[r²SCAN+D3(BJ)] SrCaCu2F8 (I-4), In substituting for Cu (site 2 of 2), 1 in 8: net spin moment of the cell = 6 μB, largest spin moment on one atom = 0.774 μB
[r²SCAN] Cr2PdTe6, neutral Te vacancy in a sheet, 36-atom cell (remark: doubtful: the moment doesn't fit the electron count, so bands are partly filled on this k-mesh): net spin moment of the cell = 21.33 μB, largest spin moment on one atom = 3.219 μB
[PBEsol] Sc2FePt (Fm-3m, No. 225), Al_{Fe}, on 1 of 8 sublattice sites (remark: doubtful): net spin moment of the cell = 1.975 μB
[r²SCAN] trigonal LiNbO3, H_{O}, on 1 of 24 sublattice sites (remark: doubtful): net spin moment of the cell = 0.333 μB, largest spin moment on one atom = 0.090 μB
[r²SCAN] Ga2S2Te (I41md, No. 109), Pd_{Ga}, on 1 of 12 sublattice sites: net spin moment of the cell = 1.001 μB, largest spin moment on one atom = 0.370 μB
[PBEsol] Be3CdZn3S7 (R3m, No. 160), Li_{i}^0, supercell size: 42 atoms (remark: doubtful): net spin moment of the cell = 0.245 μB, largest spin moment on one atom = 0.015 μB
[PBEsol] Rb2K2RhO4 (C2/m), Cr substituting for Rh, 1 in 4 (remark: doubtful: the moment doesn't fit the electron count, so bands are partly filled on this k-mesh): net spin moment of the cell = 8.699 μB, largest spin moment on one atom = 1.311 μB
[PBEsol+U] α-WO3 (P4/ncc, No. 130), Ni_{W}, with 12.5% nickel (remark: doubtful): net spin moment of the cell = 0.470 μB
[MGGAC] NaTi2Cl6 (P-31m, No. 162), O_{i}^0, supercell size: 27 atoms: net spin moment of the cell = 6.999 μB, largest spin moment on one atom = 1.291 μB
[HSE06] Cs5F4Cl (C2/m, No. 12), H_{i}^0, supercell size: 30 atoms (remark: doubtful): net spin moment of the cell = 1 μB
[PBEsol] MgGa2Se2Te2 (C2, No. 5), Li_{Mg}, on 1 of 5 sublattice sites (remark: doubtful: the moment doesn't fit the electron count, so bands are partly filled on this k-mesh): net spin moment of the cell = 0.628 μB, largest spin moment on one atom = 0.066 μB
[PBEsol] BaLaAuTe3 (Cmcm), neutral La-on-Au antisite, 36-atom cell (remark: doubtful: the moment doesn't fit the electron count, so bands are partly filled on this k-mesh): net spin moment of the cell = 1.211 μB, largest spin moment on one atom = 0.240 μB
[r²SCAN] tetragonal AgGaS2, Zr_{Ga}, with 10% zirconium: net spin moment of the cell = 0.926 μB, largest spin moment on one atom = 0.462 μB
[r²SCAN+rVV10] alpha-OsP4, Vac_{P}^0 (next to 2 Os and 2 P), supercell size: 30 atoms: net spin moment of the cell = 0.998 μB, largest spin moment on one atom = 0.190 μB
[DD-RSH-CAM] MgZn5O6 (Pm, No. 6), Ag_{Zn} (site 3 of 5), on 1 of 10 sublattice sites: net spin moment of the cell = 1 μB, largest spin moment on one atom = 0.398 μB
[r²SCAN] Mg2PN3 (Cmc21, No. 36), Cd_{P}, with 25% cadmium: net spin moment of the cell = 3 μB, largest spin moment on one atom = 0.712 μB
[rVV10] AlPS2Se2 (P222, No. 16), Vac_{Al}^0 (next to 4 S), supercell size: 24 atoms: net spin moment of the cell = 1 μB, largest spin moment on one atom = 0.259 μB
[PBEsol] CrAs2 (Pnn2, No. 34), Cu_{i}^0, supercell size: 36 atoms (remark: doubtful: the moment doesn't fit the electron count, so bands are partly filled on this k-mesh): net spin moment of the cell = 0.589 μB, largest spin moment on one atom = 2.072 μB
[HSE12] GaAl2BAs4 (R3m, No. 160), As_{Al}^0 (site 2 of 2), supercell size: 32 atoms: net spin moment of the cell = 0.014 μB, largest spin moment on one atom = 0.005 μB
[rVV10] InAsS3 (Pnma), Si substituting for As, 1 in 8 (remark: doubtful): net spin moment of the cell = 0.261 μB, largest spin moment on one atom = 0.026 μB
[PBEsol] Ba2CuF6 (Cmce, No. 64), Vac_{F}^0 (3-fold site), supercell size: 36 atoms: net spin moment of the cell = 3 μB, largest spin moment on one atom = 0.581 μB
[optB88-vdW] Rb2LiLuCl6 (Fm-3m), Se substituting for Cl, 16.7% Se: net spin moment of the cell = 1 μB, largest spin moment on one atom = 0.749 μB
[HSEsol] ZrTiSnS6, Br_{S} (site 1 of 2) in a sheet, on 1 of 24 sublattice sites (remark: doubtful): net spin moment of the cell = 1 μB
[r²SCAN] CuFeBr2I2 (C2), neutral I vacancy, 30-atom cell (remark: not the ground state): net spin moment of the cell = 24 μB, largest spin moment on one atom = 3.690 μB